First-principles data

1. pristine Mo(110) after an uptake of 3.6 Br atoms nm⁻², recoil ejection of MoBr from the surface, MoBr incl. shared ligands, outward surface-normal recoil of 9.744 eV (one trajectory), 10 Mo-Mo and 2 Br-Mo surface bonds, Mo 2.07 Å below the top atom, 0.84 nm² cell, 0 K: r²SCAN molecular dynamics peak restoring force on the MoBr group 3.53 eV/Å, outward normal displacement Δz of MoBr at the force maximum 1.04 angstrom, angle between the MoBr velocity and the surface normal at the moment of escape 4 deg, surface-parallel component of the MoBr translational energy at escape 0.00 eV, internal kinetic energy of MoBr at the moment of escape 0.60 eV, substrate kinetic energy as MoBr escapes from the surface 0.61 eV